{"formula": "non-polar orthorhombic (Pbcn) HfO2 with La on 6.25% of the cation sites and compensating vacancies on 1.56% of the O sites", "case": "stress-free, one quasi-random Hf30La2O63 cell", "xc": "r²SCAN+rVV10", "remark": "not checked against measurements", "energy relative to the polar orthorhombic Pca2_1 phase [meV per formula unit]": 76.9}